DFT results

According to HSE06 on r2SCAN geometries, a Zn atom (neighbours O at 1.92, 1.96 and 1.99 Å; H at 2.11 Å; nearest metal In at 2.79 Å; 2.11 Å from the defect) at an O vacancy holding one H (charge 0; as H on metal; the missing O was bonded to 1 In and 3 Zn; nearest metals In at 1.6 Å, Zn at 2.2 Å, Zn at 2.3 Å, Zn at 3.0 Å and In at 3.2 Å) in amorphous form of InGaZnO4 (remark: a learned potential made the glass; it may ionize in a larger cell; this form is never the stable one in HSE06) has a net s spin on the atom (in its PAW sphere) of 0.030 electrons, a net p spin on the atom (in its PAW sphere) of 0.032 electrons and a net d spin on the atom (in its PAW sphere) of 0.012 electrons.
At the HSE06 on r2SCAN geometries level, an In atom (neighbours O at 2.11, 2.11, 2.13, 2.13 and 2.18 Å; nearest metal Zn at 3.00 Å; 3.53 Å from the defect) at interstitial H (charge 0; as H on metal; nearest metals Zn at 1.7 Å, Zn at 2.1 Å, Zn at 2.5 Å, Zn at 2.8 Å and Zn at 3.1 Å) in a-In-Zn-O (cation ratio In:Zn = 1:3) (remark: a learned potential made the glass; the structure isn't a minimum in HSE06; this form is never the stable one in HSE06) shows a net s spin on the atom (in its PAW sphere) of -0.001 electrons, a net p spin on the atom (in its PAW sphere) of -0.001 electrons and a net d spin on the atom (in its PAW sphere) of 0.001 electrons.